Computed values

1. glassy InGaZnO4, O atom (bonded to 2 Ga and 1 Zn; 2.60 Å from the defect) at an O vacancy holding one H (charge -1; as H on metal; the missing O was bonded to 1 In, 2 Ga and 1 Zn; nearest metals Ga at 1.8 Å, Ga at 2.1 Å, In at 2.3 Å, Zn at 2.4 Å and In at 3.7 Å): DFT (r2SCAN) (remark: not checked against measurements; a learned potential made the glass; metals trap two of the electrons, and in HSE06 such forms are almost never as stable as charge +1; without the cell's charged background, about 0.2 eV higher per unit of positive charge; with the core hole its sign may differ) initial-state O 1s core-level shift (CLS) from the mean O binding energy in the defect-free film 0.12 eV, O 1s binding energy shift in the initial-state approximation, relative to the same atom without the defect 0.55 eV
2. amorphous SiO2 with 4.1 OH per nm², band of the antisymmetric C-H stretch of CH3 bonded to O (4 modes per cell) at the reacting site after the step O-H* + Si(nPr)(OMe)3 → O-Si(nPr)(OMe)2* + MeOH, 1.5 nm² cell: r2SCAN+rVV10 (remark: such values missed their lab check in r2SCAN+rVV10; one small patch, and a learned potential made the glass; the product may have lower forms) lowest harmonic normal-mode frequency within the band 3085 cm-1, upper end of the band's harmonic frequency range 3143 cm-1